compound  symmetry  case  functional  remark  result
Cd2Zn2S3Se  Pmm2  -  Stillinger-Weber (force field)  -  Hill shear modulus 33.14 GPa; Hill-averaged Young's modulus 85.89 GPa; Hill-averaged Poisson ratio 0.296; aggregate compressional wave velocity V_P 4.878 km s⁻¹; polycrystalline shear wave velocity 2.626 km s⁻¹; Debye temperature from elastic constants 307.2 K
NbZrHf₂S₈  #115  -  LDA  doubtful: it includes the strain energy of another functional's geometry  formation energy per atom -1.32 eV/atom
ZnCdTe₂  #160  +2% (0001) biaxial strain  LDA  -  average electron effective mass 0.07 mₑ
PdRuGe₂  #4  (001) biaxial strain, ε_∥ = +2.4%, ε_⊥ = 0  PBE  doubtful  DOS within ~0.2 eV of E_F 0.216 states/eV per atom
ScTaO4  Cmmm  -3.6% biaxial strain in the (001) plane, other dimensions held  PBE0  -  calculated minimum direct band gap 4.968 eV
NbTi₅N₆  #164  uniaxial strain ∥ [1-100]: +0.75%  GFN1-xTB (tight binding)  -  strain-induced change in total energy 0.611 meV atom⁻¹; applied uniaxial stress (σ > 0 for tension) 2.336 GPa
Al₅InN₃As₃  #156  -  PBE+D3(BJ)  -  DOS within ~0.4 eV of E_F 0.194 states/eV per atom
Al₄TeSe₂S  #156  -  PBE+D3(BJ)  -  bulk modulus 30 GPa
Y₃LaSi₆N₈O₆  #8  -  PBE  doubtful: it includes the strain energy of another functional's geometry  formation energy per atom -2.16 eV/atom
CuAuHf₄  #12  -2% (001) biaxial strain  PBE  -  maximum first-shell Cu–neighbour separation r_max 3.279 angstrom; strain perpendicular to the (001) plane 1.950 %
WSSe  #187  under 3 GPa  PBE+D3(BJ)  -  average volume per atom 17.8 Å^3/atom
AlAg₂YH₈  #82  -  PBEsol  -  formation energy per atom -0.04 eV/atom
SnIn₂ZnO₆  #187  -  r2SCAN  -  average volume per atom 12.8 Å^3/atom
hcp Au  -  +0.5% (11-20) biaxial strain  PBE  -  lowest optical phonon frequency at Γ (imaginary shown as negative) 34.76 cm⁻¹
Al₃TiRu₂  #47  -  PBE  -  lowest optical phonon frequency at Γ (imaginary shown as negative) -125.7 cm⁻¹
MoW₅NbTa  #160  -  LAK  doubtful: it includes the strain energy of another functional's geometry  formation energy per atom -0.04 eV/atom